{"compound": "Be3CdS3Se", "space_group": "R3m, rhombohedral", "method": "r²SCAN", "volume [Å³/atom]": 17.5}